reaction SiHCl3* → SiHCl2* + Cl* on Ni-terminated δ-Ni2Si(100) (axes b < a < c) precovered with 5.7 Cl per nm², 1.05 nm² cell
functional: r²SCAN+rVV10//rev-vdW-DF2
remark: the same calculation in rev-vdW-DF2 missed its lab check on clean surfaces' barriers; the layer rearranges into a higher form than its reference, and a lower one may exist; the barrier may be too high, as the path starts above the reactants' lowest state
Ea,rev (from separately adsorbed products): 1.44 eV

α-cristobalite SiO₂ (101) with silanol number αOH = 4.9 nm⁻² (single silanols), surface O atom (bonded to Si, and to Sb of the adsorbate; 0.4 Å below the adsorbate-free surface's top heavy atom) beside the adsorbed product of the step O-H* + SbCl3 → O-SbCl2* + HCl, coverage 0.61 per nm²
functional: PBEsol ΔSCF on r²SCAN+rVV10 geometries
remark: its lab check passed, but had no case like this; the product may have lower forms; less sure, as electrons probably drifted into a level that the hole pulls down
EB(O 1s) (adsorbate-free surface E_vac = 0, calibrated to one experimental line): 537.09 eV
O 1s BE shift from the substrate signal: -0.85 eV

clean GaN(101̄0) surface, C atom (bonded to 3 H and Al; one of 2 alike) of intact adsorbed AlMe3, coverage 1.01 per nm²
functional: r²SCAN+rVV10
remark: partly dissociated, with a bond stretched by over 18%; at best metastable, as a reacted form is lower
minimum C–H bond length: 1.09 angstrom
longest C–H bond: 1.10 angstrom
C–Al bond length: 1.95 angstrom
height above the topmost non-hydrogen atom of the adsorbate-free surface: 2.9 angstrom

HfZrO4 (Pc), Ga on Hf's site next to La on Hf's site, polar orthorhombic phase, Hf and Zr in alternate (001) planes, charge -1, spin 1/2, about C1 symmetry, nucleus: Ga with 4 O at 1.88 to 1.93 Å, part of the defect, 2.81 Å from the atom with the most spin
functional: DD-PBE0 on HSE06 geometries
remark: this charge is never the stable one; the isotropic part lacks core polarization
⁶⁹Ga isotropic hyperfine coupling: -37.4 MHz
⁶⁹Ga anisotropic hyperfine parameter b (A∥ = a + 2b): -0.65 MHz

unmodified tungsten (110), ordered monolayer of the carboxylic acid C11H5F17O2 (R-COOH → RCOO* + ½ H2, R = 1H,1H,2H,2H-perfluorodecyl), 2.83 molecules per nm², 1 per cell
functional: optB88-vdW on rev-vdW-DF2 geometries
remark: this kind of calculation missed its lab check; such changes were mostly too negative; noisy by about 0.05 eV; a carboxylate has bent over, and binds through its carbon too
work-function modification Δϕ due to the coating: 0.59 eV

ZrN (#225), in shear on (111) along [1-10], other stresses relaxed
functional: DFT (r2SCAN)
τ_true at shear strain γ = 1.4%: 2.40 GPa
τ_true at shear strain γ = 3.5%: 6.01 GPa
τ_true at shear strain γ = 7%: 12.1 GPa
τ_true at shear strain γ = 10.5%: 17.7 GPa
τ_true at shear strain γ = 14%: 22.4 GPa
τ_true at shear strain γ = 17.5%: 26.1 GPa

ZrO₂ (#29), polar orthorhombic structure, axes b < c < a, in tension along [100], other stresses relaxed
functional: DFT (PBEsol)
true axial stress σt under 6.2% tensile strain: 11.9 GPa
true axial stress σt under 6.6% tensile strain: 11.5 GPa
true axial stress σt under 6.9% tensile strain: 10.1 GPa
true axial stress σt under 7.5% tensile strain: -0.12 GPa

monoclinic HfO2 (P21/c), Ti on Hf's site next to interstitial Li, net spin 0 μB at charge +1 and 1 μB at charge 0
functional: HISS
remark: the host also self-traps holes; such barriers missed their lab check, and real ones can be far lower
Eb,p (classical, CC diagram, q = 0 before capture): 1.88 eV
Eb (Marcus), hole capture, q = 0: 1.17 eV